compound; system; theory; remark; C_Q(⁶⁹Ga) [MHz]; net spin within the atom's Voronoi cell [electrons]
wurtzite GaN; Fe–Li defect pair (Fe_{Ga}–Li_{Ga}), charge -1, spin 3, about Cs symmetry, nucleus: Ga with 4 N at 1.93 to 1.95 Å, 3.19 Å from the atom with the most spin, mean of 2 alike; DD-PBE0 on HSE06 geometries; "a state with opposed spins is lower; not HSE06's ground state"; 13.2; 0.004